{"compound": "SrPdF6", "space_group": "R-3", "method": "DFT-PBEsol", "wavenumber of the lowest-lying optical phonon at the Brillouin zone centre (negative if imaginary) [cm-1]": 90.22, "mean high-frequency relative permittivity": 2.582, "directionally averaged long-wavelength refractive index": 1.607, "optical birefringence (extraordinary minus ordinary)": 0.031}
{"compound": "Co4Pt2Ni2Al3Si", "space_group": "Fmm2", "method": "DFT-r2SCAN", "remark": "doubtful: the cell isn't fully relaxed", "D(E) averaged from about 0.4 eV below to about 0.4 eV above E_F [states/eV per atom]": 0.635, "spin polarization near the Fermi level [%]": -42.60, "largest on-site spin moment [Bohr magnetons]": 1.544}
{"compound": "Ba2Cu2HfSe3S2", "space_group": "C2/m", "method": "DFT-PBEsol", "bulk modulus B_0 [GPa]": 56}
{"compound": "FePtNi", "space_group": "No. 107", "system": "+2.4% (110) biaxial strain, out-of-plane dimension fixed", "method": "DFT-r2SCAN", "remark": "without LO-TO splitting", "maximum zone-center phonon frequency (no LO-TO splitting) [cm-1]": 248}